{"formula": "orthorhombic LaAuSn2", "sg": "Immm", "xc": "r²SCAN", "states at the Fermi level per eV per atom of its element (La 5d)": 0.53, "states at the Fermi level per eV per atom of its element (La 4f)": 0.12, "states at the Fermi level per eV per atom of its element (Au 5d)": 0.092, "states at the Fermi level per eV per atom of its element (Sn 5s)": 0.062, "states at the Fermi level per eV per atom of its element (Sn 5p)": 0.26}
{"formula": "MoO3", "sg": "P-1", "xc": "r²SCAN", "electrons per atom (filled shells, Mo 4d)": 3.3, "band centre from the valence band top (filled shells, Mo 4d) [eV]": -4.20, "electrons per atom (filled shells, O 2p)": 4.7, "band centre from the valence band top (filled shells, O 2p) [eV]": -2.53}
{"formula": "monoclinic Tb(NO3)3", "sg": "P21/c", "xc": "r2SCAN+rVV10", "hole mass (along c) [m_e]": 9.0, "hole mass (along b) [m_e]": 12, "hole mass (normal to the bc plane) [m_e]": 36}
{"formula": "tetragonal La2Ir3PtSi4", "sg": "P-4m2", "xc": "r²SCAN", "elastic constant (C11) [GPa]": 250, "elastic constant (C12) [GPa]": 121, "elastic constant (C13) [GPa]": 139, "elastic constant (C33) [GPa]": 258, "elastic constant (C44) [GPa]": 87.6, "elastic constant (C66) [GPa]": 44.8}
{"formula": "hexagonal ScPd3", "sg": "P63/mmc", "xc": "r²SCAN", "formation energy [eV per atom]": -0.85}
{"formula": "triclinic FeZrF6", "sg": "P-1", "xc": "r2SCAN+U", "volume [Å³ per atom]": 15.5}
{"formula": "monoclinic FeCoSb4", "sg": "P2/m", "xc": "r²SCAN", "elastic constant (C46) [GPa]": 0.8}
{"formula": "LaAl3", "sg": "Cmcm", "xc": "r²SCAN", "unscreened plasma energy of free electrons [eV]": 2.47, "least unscreened plasma energy over polarisations [eV]": 2.08, "lowest plasmon [eV]": 13.27, "plasmonic quality −ε1/ε2 at 633 nm": 0.05, "sunlight absorbed by an opaque piece [%]": 39, "daylight through a 10 nm film [%]": 17}
{"formula": "triclinic Zr6RuO", "sg": "P-1", "xc": "r²SCAN", "quadrupole coupling size (O) [MHz]": 1.03, "highest NQR line (O) [MHz]": 0.280}
{"formula": "monoclinic PtRhTe4", "sg": "P2/m", "xc": "r2SCAN+rVV10", "interband ε2 (0.5 eV)": 9.5, "interband ε2 (0.75 eV)": 26, "interband ε2 (1 eV)": 32, "interband ε2 (1.25 eV)": 29, "interband ε2 (1.5 eV)": 30, "interband ε2 (2 eV)": 24}
{"formula": "trigonal BiTeAt", "sg": "P3m1", "xc": "r2SCAN+rVV10", "hole mass (in the ab plane) [m_e]": 0.57, "hole mass (along c) [m_e]": 0.80}
{"formula": "tetragonal ScAg2Bi", "sg": "P4/mmm", "xc": "r²SCAN", "width of hyperbolic range [eV]": 0.00, "mean interband ε2 from 800 to 2500 nm": 27}